{"compound": "dissociation step *CNH → *NH + *C on the (110) facet of RuAl terminated by both Al and Ru", "method": "rev-vdW-DF2", "C-N distance in the transition state (breaking bond) [Å]": 1.81, "magnitude of the transition state's imaginary frequency (rigid slab) [cm-1]": 481, "net Bader charge on the adsorbate in the transition state [e]": -1.54, "zero-point correction to the forward barrier [eV]": -0.01}